DFT results

formula & system & functional & remark & result \\
\hline
CH3N(CH2)NH2 adsorbed on W(110) & - & r2SCAN+rVV10//rev-vdW-DF2 & the same calculation in rev-vdW-DF2 missed its lab check & formation energy (against CH4(g), NH3(g) and H2(g)) 1.45 eV \\
an extra Al atom in amorphous SiOₓ with x = 1.5 & charge +3, mean over cells' lowest sites & r2SCAN & the glass is a bond-switching model & net spin moment 0 μB \\
SiH$_{2}$ on the (10-15) surface of ruthenium & - & RPBE//rev-vdW-DF2 & the same calculation in rev-vdW-DF2 missed its lab check; some starts fell apart, so it may be short-lived & formation energy (against SiH4(g) and H2(g)) -1.61 eV \\
unimolecular decomposition of IrCl(PF₃)(g) to Ir(PF₃)(g) and Cl(g) & - & B2GP-PLYP-D3(BJ)//ωB97X-D3(BJ) & not checked against measurements & bond dissociation energy at 0 K 3.21 eV \\
InF$_{3}$(01-12) & reaction In* + 3 F* → In vacancy + InF3(g) at a top In atom (originally bonded to 6 F), 1.17 nm² cell & HSE06-D3(BJ)//r2SCAN+rVV10 & not checked against measurements & desorption energy of the etch product 4.87 eV \\
amorphous phase of In-Ga-Zn-O with 3:1:2 cation stoichiometry & Zn atom (bonded to 4 O; 2.38 Å from the defect) at interstitial H (charge -1; as a hydroxyl; nearest metals Zn at 2.4 Å, Zn at 2.4 Å, Zn at 2.6 Å, In at 2.6 Å and In at 2.7 Å) & r2SCAN & such values missed their lab check; a learned potential made the glass; it may ionize in a larger cell; metals trap two of the electrons, and in HSE06 such forms are almost never as stable as charge +1 & quadrupole coupling C_Q of ⁶⁷Zn 11.1 MHz; field-gradient asymmetry η 0.75 \\
LiNbO3-type lithium metatantalate & fluorine in an interstitial position ($\mathrm{F_{i}}$) & DD-RSH-CAM & the guest may have taken a host atom's site & distance from the F atom to its nearest neighbour, Li (charge +5) 1.98 Å; distance from the F atom to its nearest neighbour, Li (charge +3) 2.06 Å; distance from the F atom to its nearest neighbour, Li (charge +2) 2.08 Å; distance from the F atom to its nearest neighbour, Li (charge +1) 2.06 Å \\
gaseous 2,2,6,6-tetramethyl-3,5-heptanedione (enol) (Hthd) & C atom (bonded to 3 H and C; C-C 1.54 Å; the higher in binding energy of 2 such; one of 2 alike), isolated molecule & r2SCAN ΔSCF on r2SCAN+rVV10 geometries & - & core-level C 1s binding energy (from the vacuum level, calibrated to one measured line) 290.43 eV; core-level C 1s binding-energy shift (relative to C bonded to 4 H in gaseous CH4) -0.41 eV; initial-state part of the C 1s shift (relative to C bonded to 4 H in gaseous CH4) 0.50 eV; final-state (screening) part of the C 1s shift (relative to C bonded to 4 H in gaseous CH4) -0.91 eV \\